DFT results

[HSEsol] Fe1 Ni4 Pd1 (C2/m): calculated band gap = 0.00 eV
[DFT-PBEsol] Ag2Al (P-62m), neutral Ag-on-Al antisite (site 2 of 2), 27-atom cell (remark: doubtful): density of states within about 0.4 eV of the Fermi level = 0.197 states/eV per atom